Computed values

Sm(SeO$_3$)Cl (Pnma, no. 62), sulfur substitutional on chlorine (SCl) | DFT-HSE06 (remark: further charges may be stable; 4f levels left out) | ε(2+/+) − E$_v$: 1.73 eV | E$_c$ − ε(2+/+): 4.31 eV | ε(+/0) − E$_v$: 2.06 eV | E$_c$ − ε(+/0): 3.98 eV | ε(0/-) − E$_v$: 2.67 eV | E$_c$ − ε(0/-): 3.37 eV